Calculated properties

crystal	space group	method	remark	formation energy [eV per atom]	experimental value
U3O8	P-62m	HSE06	-	-3.40	U3O8 (Amm2): formation enthalpy -3536 kJ/mol, or -3.332 eV/atom (298 K, combustion calorimetry)
Ca4RhGa3	Pmm2	PBEsol	-	-0.47	-
MnRu2Co	I4/mmm	RPA@PBEsol	not the ground state; doubtful: it includes the strain energy of another functional's geometry	0.13	-
Mg3Al	I4/mmm	r2SCAN	-	0.02	-
Ta6C	P-31m	LDA	-	-0.04	-
Co2CuNi2Al5	Amm2	PET-OMat-S (machine-learned potential)	-	-0.55	-
Sc2FeAg	P4/mmm	HSE06	doubtful: it includes the strain energy of another functional's geometry	-0.02	-
Ga7Ge5	Cm	optB86b-vdW	doubtful: it includes the strain energy of another functional's geometry	0.10	-
Ta5WMn4	P4/mmm	r2SCAN	-	-0.09	-
Sr2ScNbO6	C2/m	r2SCAN	-	-3.47	-
ordered In0.5Al0.5As0.25Sb0.75	Fmm2	PBEsol	-	-0.13	-
C12H10AgN12	P-1	HSE06+D3(BJ)	doubtful: it includes the strain energy of another functional's geometry	0.14	-
SrCaAg2F8	I422	SevenNet-0 (machine-learned potential)	-	-2.51	-
AsNi2GaO6	R3	PBEsol	-	-1.19	-
PtPd2Ge4	R-3m	r2SCAN	-	-0.29	-
MgCdZnSnS4	I-4	LDA	doubtful: it includes the strain energy of another functional's geometry	-0.79	-
Fe7Ni	Pmmm	LDA	doubtful: it includes the strain energy of another functional's geometry	0.12	-
CaInI3	Cmcm	HSE06	doubtful: it includes the strain energy of another functional's geometry	-1.34	-
LaRhP	I41md	PBEsol	-	-1.29	-
Zn3SnO	Pm-3m	RPA@r2SCAN	doubtful: it includes the strain energy of another functional's geometry	-0.24	-
Ga5Al3PSb7	Pmm2	vdW-DF2	doubtful: it includes the strain energy of another functional's geometry	-0.21	-
HfScZn4	P63mc	r2SCAN+SOC	-	-0.29	-
LiYbAu2P2	P-3m1	BEEF-vdW	doubtful: differences from other cells or methods may come from unequal k-meshes, smearings or other settings	-0.64	-
La3Cu2O7	I4/mmm	mBEEF	doubtful: it includes the strain energy of another functional's geometry	-2.58	-